Calculated properties

Task: estimate the r²SCAN result for diffusion of the W vacancy along the (211) twin boundary in C11b WSi2 (remark: not checked against measurements; may depend on the cell's width).
Answer: migration barrier along the easiest direction, referenced to bulk -2.55 eV and migration barrier in the easiest direction minus the bulk's, plus the segregation energy -3.03 eV